Calculated properties

LAK on r2SCAN geometries predicts that a Ga atom (bonded to 4 O; 3.16 Å from the defect) at an O vacancy holding one H (charge +1; as H on metal; the missing O was bonded to 2 Ga and 1 Zn; nearest metals Ga at 1.5 Å, Ga at 2.1 Å, Zn at 2.3 Å, Ga at 3.3 Å and Ga at 3.4 Å) in a-GaZnO (Ga:Zn = 1:1) (remark: such values missed their lab check; a learned potential made the glass) has a C_Q(⁷¹Ga) of 16.5 MHz.
r2SCAN meta-GGA predicts that a Ga atom (bonded to 5 O at 1.87 to 2.09 Å) in a-GaZnO (Ga:Zn = 5:1) (defect-free, melt-quenched sample 3) (remark: such values missed their lab check; a learned potential made the glass) has a C_Q(⁷¹Ga) of 15.8 MHz and a η_Q of 0.79.
LAK on r2SCAN geometries gives a Ga atom (bonded to 4 O; 3.50 Å from the defect) at an O vacancy holding one H (charge -1; as H on metal; the missing O was bonded to 1 In and 2 Ga; nearest metals Ga at 1.3 Å, Ga at 2.0 Å, In at 2.2 Å, Ga at 3.5 Å and Ga at 3.6 Å) in amorphous In-Ga oxide (In:Ga = 1:5) (remark: such values missed their lab check; a learned potential made the glass; metals trap two of the electrons, and in HSE06 such forms are almost never as stable as charge +1) a C_Q(⁷¹Ga) of 26.9 MHz.
HSE06 on r2SCAN geometries gives a Ga atom (bonded to 5 O; 3.56 Å from the defect) at an O vacancy holding one H (charge +1; as H on metal; the missing O was bonded to 2 In and 1 Ga; nearest metals In at 1.9 Å, Ga at 2.0 Å, In at 2.5 Å, In at 3.4 Å and In at 3.4 Å) in amorphous In-Ga oxide (In:Ga = 2:1) (remark: such values missed their lab check; a learned potential made the glass) a C_Q(⁷¹Ga) of 14.3 MHz.